Relaxed structures from a DFT study of Sn on Ga's site at the As core of the 90° Shockley partial in GaAs (F-43m)

They can include metastable forms and reference structures, such as a clean host or a free molecule. Learned potentials proposed many of the starting structures, and made any amorphous part.

The defect in the dipole's cell (As288Ga287Sn, net moment 1 μB), relaxed in r2SCAN:
576
Lattice="19.6274 -19.6999 0.0151 21.968 19.6999 -0.0305 0 0 16.0337" pbc="T T T"
Ga 22.726 -15.995 0.008
As 22.626 -13.538 0.007
Ga 18.009 -12.707 0.009
As 10.985 -10.235 0.017
As 17.971 -10.249 0.008
As 24.88 -10.235 0.002
Ga 20.292 -9.435 0.008
As 20.32 -6.98 0.01
As 27.202 -6.988 0.004
Ga 22.636 -6.159 0.008
Ga 29.504 -6.197 0.019
Ga 8.595 -6.112 0.015
Ga 15.707 -6.137 0.002
As 8.503 -3.657 0.015
As 15.829 -3.683 -0.002
As 22.744 -3.704 0.012
As 29.551 -3.744 0.01
Ga 3.811 -2.863 0.01
Ga 18.189 -2.871 0.006
Ga 25.057 -2.878 0.002
As 18.524 -0.427 0.006
As 25.367 -0.433 -0.008
Ga 1.112 0.417 0.017
Ga 20.842 0.418 -0.007
As 28.007 2.8 -0.006
As 35.461 2.821 -0.01
As 21.134 2.868 0.003
As 14.357 2.998 -0.007
Ga 16.639 3.747 0.004
Ga 23.461 3.707 0.003
Ga 37.772 3.714 -0.02
As 16.71 6.182 0.007
As 23.575 6.163 0.002
As 30.596 6.22 0.022
Ga 19.002 6.989 0
Ga 25.898 6.986 0.005
Ga 32.983 6.983 -0.01
As 12.133 9.411 -0.013
As 19.023 9.435 0
As 25.941 9.443 -0.002
Ga 14.43 10.202 0.023
Ga 21.317 10.265 -0.008
Ga 28.264 10.269 0.006
As 21.281 12.719 -0.015
As 28.245 12.731 -0.01
Ga 16.689 13.459 -0.014
Ga 23.582 13.545 -0.016
As 23.475 16 -0.028
Ga 18.856 16.794 -0.025
As 3.452 -0.413 0.075
Ga 7.909 0.399 0.057
Sn 30.553 3.578 0.066
As 14.406 12.639 0.059
Ga 31.86 -3.028 0.184
Ga 13.884 0.617 0.273
As 32.408 -0.633 0.659
Ga 11.641 0.609 1.305
As 34.702 -0.615 1.725
Ga 12.18 -6.046 1.944
As 12.24 -3.566 1.853
As 10.968 2.931 1.897
Ga 8.705 7.011 1.947
As 16.99 -16.816 2.006
Ga 19.294 -15.983 2.012
As 19.175 -13.531 2.011
As 26.047 -13.505 1.989
Ga 14.487 -12.736 2.013
Ga 21.482 -12.713 2.01
As 14.469 -10.257 2.008
As 21.442 -10.259 2.009
As 28.307 -10.258 1.991
Ga 30.616 -9.509 2.002
Ga 9.818 -9.381 2.031
Ga 16.807 -9.431 2.015
Ga 23.744 -9.433 2.01
As 30.605 -7.082 2.007
As 16.839 -6.964 2.022
As 23.769 -6.982 2.01
As 9.828 -6.892 2.015
Ga 19.176 -6.155 2.017
Ga 26.074 -6.174 2.006
As 5.026 -3.666 2.023
As 19.296 -3.696 2.026
As 26.158 -3.719 2.005
Ga 35.103 -3.032 1.991
Ga 21.63 -2.865 2.016
Ga 28.464 -2.936 2.014
Ga 14.684 -2.809 1.983
As 28.727 -0.472 1.955
As 21.914 -0.413 2.019
Ga 17.495 0.407 2.039
Ga 24.249 0.422 1.99
Ga 39.296 0.432 1.97
As 4.24 2.873 1.997
As 17.712 2.864 2.009
As 24.599 2.872 2.012
Ga 34.221 3.594 2
Ga 20.013 3.696 2.012
Ga 6.494 3.754 1.96
Ga 13.21 3.818 1.971
As 34.108 6.085 1.995
As 13.269 6.237 2.003
As 20.125 6.151 2.006
As 27.069 6.154 2.013
Ga 15.574 6.98 2.011
Ga 22.429 6.989 2.008
As 15.582 9.414 2.021
As 22.469 9.446 2
As 29.458 9.449 2.015
Ga 17.87 10.236 2.006
Ga 24.781 10.277 2.002
As 17.835 12.683 2.001
As 24.76 12.736 1.992
Ga 20.118 13.52 1.992
Ga 27.077 13.575 1.998
As 20.012 15.973 1.977
Ga 22.29 16.815 1.976
As 21.974 19.273 1.983
Ga 32.89 -6.306 2.103
Ga 7.346 -2.789 2.062
As 15.205 -0.4 2.064
Ga 4.651 0.425 2.063
Ga 26.956 3.692 2.057
Ga 29.407 6.969 2.075
As 32.853 -3.874 2.211
As 7.033 -0.336 2.202
As 31.773 2.708 2.23
Ga 30.996 0.325 2.414
As 11.753 -0.361 3.634
Ga 11.192 -2.748 3.914
As 38.091 -0.43 3.902
Ga 27.633 0.385 3.935
Ga 35.709 0.407 3.851
Ga 9.858 3.802 3.926
As 9.846 6.233 3.943
As 20.444 -16.823 4.015
Ga 22.736 -15.993 4.02
As 15.682 -13.54 4.013
As 22.622 -13.544 4.015
Ga 18.007 -12.715 4.013
Ga 24.913 -12.722 4.009
As 10.981 -10.257 4.025
As 17.975 -10.258 4.014
As 24.867 -10.276 4.011
Ga 27.162 -9.479 4.001
Ga 13.308 -9.383 4.005
Ga 20.295 -9.44 4.013
As 20.328 -6.984 4.015
As 27.157 -7.047 4.01
As 13.323 -6.897 3.984
Ga 29.466 -6.339 4.012
Ga 22.642 -6.156 4.013
Ga 15.681 -6.109 4.024
Ga 8.673 -5.995 4.027
As 29.451 -3.924 4.004
As 36.239 -3.768 4.013
As 22.756 -3.701 4.014
As 15.773 -3.644 4.036
As 8.7 -3.49 4.03
Ga 3.787 -2.875 4.016
Ga 18.155 -2.852 4.028
Ga 25.071 -2.88 4.009
As 3.45 -0.421 4.017
As 25.328 -0.424 4
Ga 1.136 0.423 3.994
As 28.133 2.819 4.043
As 14.282 2.868 3.96
As 21.138 2.87 4.018
As 35.434 2.854 3.996
As 7.574 2.998 3.99
Ga 16.577 3.678 4.006
Ga 23.464 3.709 4.019
Ga 37.77 3.702 3.975
As 16.681 6.132 4.012
As 23.586 6.17 4.01
Ga 12.137 7.016 4.005
Ga 18.978 6.958 4.009
Ga 25.911 7.002 4.018
Ga 32.941 6.952 4.011
As 12.129 9.442 4.01
As 19.011 9.41 4.005
As 25.964 9.468 4.005
Ga 14.439 10.189 4.032
Ga 21.306 10.25 4.005
Ga 28.293 10.315 4.014
As 21.273 12.705 3.996
As 28.305 12.795 3.997
Ga 16.688 13.48 4.008
Ga 23.572 13.534 3.994
As 23.46 15.987 3.982
Ga 18.855 16.815 3.969
As 18.498 -0.408 4.093
Ga 14.05 0.395 4.051
Ga 20.837 0.419 4.054
As 30.595 6.097 4.071
As 14.425 12.617 4.065
Ga 31.667 -3.065 4.219
Ga 30.544 3.611 4.158
Ga 8.072 0.61 4.289
As 31.145 -0.66 4.742
Ga 10.309 0.6 5.329
As 28.859 -0.623 5.789
As 34.796 -0.48 5.895
Ga 39.256 0.418 5.922
As 10.939 2.923 5.908
As 16.967 -16.825 6.013
Ga 19.279 -15.995 6.018
As 19.165 -13.54 6.021
As 26.046 -13.503 6.027
Ga 14.513 -12.698 6.016
Ga 21.474 -12.722 6.021
As 21.435 -10.267 6.02
As 28.31 -10.26 6.006
As 14.487 -10.232 6.005
Ga 30.611 -9.485 6.032
Ga 9.815 -9.386 6.029
Ga 16.821 -9.421 6.016
Ga 23.737 -9.443 6.014
As 30.604 -7.056 6.04
As 16.856 -6.963 6.013
As 23.758 -6.993 6.019
As 9.827 -6.898 6.027
Ga 19.191 -6.152 6.019
Ga 26.063 -6.202 6.018
Ga 12.175 -6.049 6.008
As 26.128 -3.756 6.022
As 5.001 -3.696 6.013
As 19.317 -3.698 6.017
As 12.227 -3.564 6.007
Ga 28.429 -3.029 5.994
Ga 21.653 -2.866 6.022
Ga 35.082 -2.947 5.998
Ga 7.307 -2.809 6.013
As 21.979 -0.418 6.034
Ga 24.299 0.434 6.026
As 4.236 2.878 6.012
As 17.688 2.862 6.02
As 24.612 2.882 6.022
Ga 13.229 3.713 5.973
Ga 20.003 3.687 6.018
Ga 26.966 3.699 6.021
Ga 34.234 3.692 6.029
Ga 6.5 3.757 6.019
As 20.118 6.146 6.015
As 13.255 6.162 5.994
As 27.071 6.162 6.019
As 34.157 6.155 6.007
Ga 8.71 7.002 5.966
Ga 15.554 6.951 6.016
Ga 22.426 6.98 6.014
Ga 29.412 6.981 6.047
As 15.577 9.391 6.03
As 22.465 9.437 6.009
As 29.454 9.456 6.018
Ga 17.867 10.218 6.008
Ga 24.777 10.264 6.009
As 17.841 12.664 6
As 24.75 12.721 5.998
Ga 20.117 13.528 5.996
Ga 27.064 13.552 5.996
As 20.011 15.986 5.978
Ga 22.291 16.827 5.983
As 21.98 19.286 5.96
Ga 32.902 -6.302 6.078
As 32.874 -3.869 6.143
Ga 14.638 -2.781 6.062
As 6.752 -0.4 6.095
Ga 4.474 0.416 6.054
Ga 17.31 0.418 6.088
As 31.909 2.818 6.14
As 14.92 -0.331 6.206
Ga 32.562 0.426 6.402
As 10.198 -0.387 7.638
Ga 10.814 -2.773 7.914
Ga 35.931 0.382 7.87
Ga 9.872 3.771 7.928
As 20.436 -16.824 8.024
Ga 22.727 -15.995 8.026
As 15.683 -13.53 8.023
As 22.627 -13.538 8.024
Ga 18.006 -12.707 8.026
Ga 24.909 -12.677 8.018
As 10.982 -10.247 8.034
As 17.973 -10.248 8.025
As 24.881 -10.234 8.02
Ga 13.317 -9.411 8.013
Ga 20.295 -9.432 8.025
Ga 27.185 -9.435 8.01
As 20.328 -6.974 8.028
As 27.204 -6.988 8.023
As 13.356 -6.94 7.99
Ga 22.647 -6.151 8.027
Ga 29.509 -6.201 8.04
Ga 8.594 -6.112 8.032
Ga 15.706 -6.137 8.02
As 36.238 -3.799 7.982
As 8.503 -3.657 8.033
As 15.832 -3.683 8.016
As 22.769 -3.692 8.029
As 29.562 -3.745 8.037
Ga 3.81 -2.862 8.028
Ga 18.192 -2.868 8.026
Ga 25.092 -2.866 8.029
As 18.532 -0.425 8.027
As 25.506 -0.422 7.963
As 38.23 -0.437 7.956
Ga 1.11 0.417 8.034
Ga 20.854 0.418 8.02
Ga 27.901 0.407 7.951
As 35.446 2.823 8.008
As 7.629 2.879 8
As 21.137 2.869 8.022
As 28.182 2.853 7.992
As 14.354 3 8.011
Ga 23.467 3.706 8.024
Ga 37.758 3.711 7.997
Ga 16.635 3.75 8.023
As 30.6 6.111 8.036
As 9.84 6.205 7.965
As 16.707 6.184 8.025
As 23.578 6.162 8.02
Ga 12.137 6.98 7.996
Ga 18.999 6.991 8.018
Ga 25.905 6.979 8.024
Ga 32.938 6.966 8.01
As 12.131 9.411 8.008
As 19.021 9.437 8.017
As 25.944 9.44 8.016
Ga 14.433 10.189 8.033
Ga 21.315 10.267 8.011
Ga 28.268 10.267 8.023
As 21.28 12.721 8.003
As 28.245 12.729 8.008
Ga 16.689 13.459 7.997
Ga 23.58 13.548 8.002
As 23.474 16.002 7.99
Ga 18.855 16.797 7.984
As 3.45 -0.413 8.092
Ga 7.909 0.399 8.075
Ga 30.581 3.626 8.084
As 14.412 12.622 8.063
Ga 31.877 -3.032 8.198
Ga 13.88 0.619 8.292
As 32.447 -0.638 8.655
Ga 11.639 0.61 9.324
As 34.722 -0.627 9.738
As 12.24 -3.566 9.869
As 10.966 2.931 9.915
As 16.987 -16.817 10.018
Ga 19.291 -15.983 10.028
As 19.175 -13.531 10.027
As 26.047 -13.505 10.007
Ga 14.478 -12.737 10.028
Ga 21.482 -12.712 10.027
As 14.471 -10.257 10.023
As 21.445 -10.257 10.026
As 28.306 -10.256 10.01
Ga 30.613 -9.502 10.023
Ga 9.816 -9.383 10.041
Ga 16.807 -9.429 10.031
Ga 23.748 -9.428 10.028
As 30.602 -7.074 10.035
As 16.844 -6.962 10.038
As 23.777 -6.976 10.029
As 9.829 -6.893 10.031
Ga 19.183 -6.151 10.033
Ga 26.083 -6.163 10.027
Ga 12.18 -6.046 9.959
As 5.024 -3.666 10.04
As 19.31 -3.691 10.041
As 26.186 -3.707 10.032
Ga 35.118 -3.044 10.001
Ga 21.649 -2.859 10.031
Ga 14.684 -2.808 9.998
As 28.82 -0.459 10.014
As 21.979 -0.411 10.018
Ga 24.342 0.418 9.985
Ga 39.28 0.43 9.978
As 4.24 2.873 10.015
As 17.711 2.867 10.025
As 24.634 2.87 10.015
Ga 34.156 3.583 10.008
Ga 20.012 3.698 10.026
Ga 27.005 3.666 10.023
Ga 6.494 3.755 9.978
Ga 13.209 3.819 9.989
As 27.085 6.138 10.019
As 34.107 6.082 10.002
As 13.268 6.237 10.021
As 20.124 6.153 10.022
Ga 8.704 7.013 9.965
Ga 15.572 6.981 10.029
Ga 22.429 6.989 10.022
Ga 29.429 6.952 10.043
As 15.58 9.415 10.04
As 22.469 9.447 10.017
As 29.461 9.438 10.025
Ga 17.868 10.238 10.022
Ga 24.781 10.277 10.016
As 17.832 12.685 10.015
As 24.759 12.736 10.009
Ga 20.115 13.523 10.007
Ga 27.076 13.575 10.013
As 20.007 15.976 9.991
Ga 22.285 16.817 9.991
As 21.964 19.274 9.996
Ga 32.9 -6.333 10.104
Ga 28.497 -2.917 10.052
Ga 7.345 -2.789 10.079
As 15.205 -0.399 10.079
Ga 4.65 0.425 10.081
Ga 17.494 0.409 10.053
As 31.717 2.78 10.112
As 32.884 -3.916 10.195
As 7.032 -0.336 10.22
Ga 31.112 0.388 10.399
As 11.752 -0.361 11.651
Ga 11.192 -2.748 11.93
As 38.088 -0.431 11.919
Ga 35.703 0.401 11.872
Ga 9.857 3.803 11.944
As 20.443 -16.822 12.03
Ga 22.735 -15.992 12.036
As 15.681 -13.543 12.025
As 22.623 -13.541 12.031
Ga 18.006 -12.716 12.029
Ga 24.914 -12.716 12.026
As 10.984 -10.257 12.038
As 17.976 -10.258 12.03
As 24.871 -10.27 12.028
Ga 27.166 -9.466 12.02
Ga 13.309 -9.382 12.018
Ga 20.296 -9.439 12.03
As 20.333 -6.982 12.031
As 27.166 -7.031 12.032
As 13.325 -6.895 11.999
Ga 29.468 -6.29 12.037
Ga 22.647 -6.151 12.031
Ga 15.683 -6.107 12.039
Ga 8.673 -5.996 12.04
As 29.489 -3.874 12.048
As 36.241 -3.774 12.032
As 22.769 -3.697 12.03
As 15.777 -3.642 12.049
As 8.7 -3.491 12.046
Ga 3.784 -2.875 12.032
Ga 18.159 -2.851 12.039
Ga 25.087 -2.872 12.036
As 3.445 -0.421 12.032
As 25.381 -0.423 12.019
Ga 1.129 0.422 12.008
Ga 20.859 0.417 12.045
Ga 27.715 0.355 12.043
As 28.141 2.814 12.048
As 14.282 2.868 11.976
As 21.145 2.869 12.025
As 35.425 2.85 11.989
As 7.574 2.999 12.007
Ga 16.577 3.681 12.023
Ga 23.474 3.702 12.015
Ga 37.762 3.698 11.985
As 16.679 6.135 12.031
As 9.846 6.234 11.961
As 23.59 6.164 12.02
Ga 12.136 7.018 12.022
Ga 18.977 6.96 12.025
Ga 25.915 6.995 12.012
Ga 32.944 6.953 12.012
As 12.128 9.444 12.028
As 19.009 9.412 12.022
As 25.965 9.464 12.015
Ga 21.304 10.251 12.02
Ga 28.294 10.313 12.015
As 21.27 12.706 12.012
As 28.305 12.793 12.011
Ga 16.687 13.476 12.026
Ga 23.57 13.534 12.009
As 23.456 15.988 11.998
Ga 18.853 16.815 11.987
As 18.513 -0.408 12.097
Ga 14.05 0.395 12.066
Ga 30.536 3.618 12.079
As 30.599 6.102 12.072
Ga 14.438 10.191 12.053
As 14.422 12.618 12.086
Ga 31.743 -3.05 12.181
Ga 8.072 0.61 12.306
As 31.336 -0.681 12.582
Ga 10.309 0.6 13.346
As 28.931 -0.532 13.948
As 34.857 -0.49 13.948
Ga 39.254 0.416 13.939
As 10.94 2.923 13.924
As 16.965 -16.826 14.025
Ga 19.278 -15.995 14.033
As 19.165 -13.54 14.036
As 26.046 -13.502 14.044
Ga 14.52 -12.698 14.03
Ga 21.475 -12.72 14.037
As 21.437 -10.265 14.037
As 28.311 -10.257 14.022
As 14.488 -10.232 14.02
Ga 30.611 -9.476 14.047
Ga 9.82 -9.384 14.038
Ga 16.822 -9.422 14.031
Ga 23.739 -9.436 14.03
As 16.855 -6.964 14.028
As 23.763 -6.986 14.037
As 9.828 -6.896 14.043
Ga 19.189 -6.153 14.033
Ga 26.068 -6.18 14.036
Ga 12.177 -6.048 14.023
As 5 -3.697 14.028
As 19.312 -3.699 14.03
As 26.154 -3.735 14.046
As 12.228 -3.563 14.022
Ga 35.092 -2.958 14.026
Ga 21.648 -2.869 14.032
Ga 28.442 -2.914 14.019
Ga 7.306 -2.809 14.029
As 21.967 -0.421 14.039
Ga 24.285 0.422 14.022
As 31.961 2.752 14.029
As 4.236 2.878 14.029
As 17.691 2.862 14.032
As 24.598 2.875 14.03
Ga 13.23 3.712 13.99
Ga 20.007 3.685 14.026
Ga 26.941 3.712 13.989
Ga 34.273 3.691 14.035
Ga 6.5 3.758 14.036
As 20.12 6.144 14.028
As 13.256 6.161 14.01
As 27.062 6.169 14.031
As 34.161 6.152 14.014
Ga 8.71 7.005 13.982
Ga 15.553 6.955 14.036
Ga 22.429 6.977 14.023
Ga 29.393 6.998 14.017
As 22.466 9.435 14.022
As 29.453 9.468 14.03
Ga 17.867 10.219 14.026
Ga 24.778 10.261 14.019
As 17.839 12.665 14.02
As 24.75 12.719 14.012
Ga 20.115 13.528 14.014
Ga 27.064 13.551 14.01
As 20.008 15.986 13.998
Ga 22.289 16.826 14.001
As 21.98 19.286 13.978
As 30.604 -7.047 14.055
Ga 32.901 -6.288 14.101
Ga 14.64 -2.78 14.076
As 6.751 -0.4 14.11
Ga 4.472 0.416 14.069
Ga 17.317 0.417 14.093
As 15.574 9.396 14.053
As 32.874 -3.858 14.161
As 14.925 -0.331 14.218
Ga 32.596 0.345 14.364
As 10.198 -0.387 15.654
Ga 10.815 -2.773 15.93
Ga 27.734 0.323 15.916
Ga 35.959 0.381 15.915
Ga 9.873 3.772 15.944
As 20.435 -16.825 16.04
As 15.686 -13.529 16.04
Ga 24.909 -12.677 16.035
Ga 13.324 -9.406 16.029
Ga 27.184 -9.434 16.025
As 13.356 -6.937 16.007
As 36.237 -3.8 16.015
As 38.25 -0.439 15.988
As 7.63 2.88 16.016
As 9.841 6.205 15.98
Ga 12.138 6.98 16.011
